| formula | symmetry | system | method | result |
|---|---|---|---|---|
| Ir7Sn | Fm-3m | - | LDA | incompressibility 354 GPa |
| InGaMgSe4 | R3m | - | HISS | computed VBM–CBM gap 0.83 eV |
| Fe3Pt2Pd | P4/mmm | ++− spin pattern | LDA | magnetic moment per atom 0.51 Bohr magnetons per atom |
| FeCo2Ni | I-4m2 | (001) in-plane biaxial strain of +1.6%, no out-of-plane cell relaxation | PBEsol | μ_orb of the most magnetic element 0.052 μB; energy relative to the unstrained structure 7.784 meV per atom; direction-averaged in-plane stress σip (positive for tension) 7.317 GPa |
| Sn2ZrSe5Te | P3m1 | - | OFR2 | N(E) within ~0.2 eV of EF 0.150 states/eV per atom |
| MnFePdNi5 | Amm2 | - | r2SCAN | incompressibility 191 GPa |
| C14H14N4O4 | P-1 | -1.5% biaxial strain in the (001) plane | rVV10 | energy relative to the unstrained structure 0.261 meV per atom; direction-averaged in-plane stress σip (positive for tension) -0.286 GPa |
| Sn3PbTe4 | Pm-3m | at 6 GPa | M08-HX | computed VBM–CBM gap 2.25 eV |